Simulation summary

Compound  Space group  System  Theory  Remark  Result
hydroxyl-covered monoclinic HfO2(-111) with OH densities of 2.3 nm⁻² (terminal) and 2.3 nm⁻² (bridging)  -  surface O atom (bonded to 2 H and Hf; donating an H bond to Cl; 0.2 Å above the adsorbate-free surface's top heavy atom) beside intact adsorbed BCl3, surface coverage 0.76 nm⁻²  r²SCAN on r²SCAN+rVV10 geometries  a bond of the surface opens  Bader charge of O (ground state) -1.30 e; Bader charge of O (with the core hole, counting its charge) -1.05 e
alpha-quartz SiO2  P3221, #154  N(O)–C(O) pair, charge state +1  r2SCAN meta-GGA  -  Bader charge of O (mean over 2 atoms 3.1 Å from the defect's centre) -1.61 e; Bader charge of O (one atom 3.3 Å from the defect's centre) -1.61 e; Bader charge of O (mean over 2 atoms 3.6 Å from the defect's centre) -1.60 e; Bader charge of O (one atom 3.9 Å from the defect's centre) -1.61 e; Bader charge of O (one atom 4.3 Å from the defect's centre) -1.61 e
alpha-Al2O3  R-3c  Cl on O's site next to Ge on Al's site, charge 0  r2SCAN meta-GGA  -  Bader charge of O (mean over 2 atoms 2.2 Å from the defect's centre) -1.60 e; Bader charge of O (mean over 2 atoms 2.3 Å from the defect's centre) -1.62 e; Bader charge of Al (mean over 2 atoms 2.5 Å from the defect's centre) 2.51 e; Bader charge of O (one atom 2.8 Å from the defect's centre) -1.67 e; Bader charge of O (one atom 3.0 Å from the defect's centre) -1.59 e; Bader charge of Al (one atom 3.1 Å from the defect's centre) 2.50 e
ZnGaInO4  P2/m, #10  W(In)–Li(Zn) pair, ordered Ga/Zn rows, defect charge +2, site: In, nearest neighbors: 6 × O at 2.15–2.21 Å  r2SCAN meta-GGA  -  Bader charge of O (one atom 0.9 Å from the defect's centre) -1.14 e; Bader charge of O (one atom 2.0 Å from the defect's centre) -1.31 e; Bader charge of O (mean over 2 atoms 2.4 Å from the defect's centre) -1.26 e; Bader charge of O (one atom 2.8 Å from the defect's centre) -1.32 e; Bader charge of O (one atom 3.1 Å from the defect's centre, the lower in value of 2 sorts there) -1.32 e; Bader charge of O (mean over 2 atoms 3.1 Å from the defect's centre, the higher in value of 2 sorts there) -1.21 e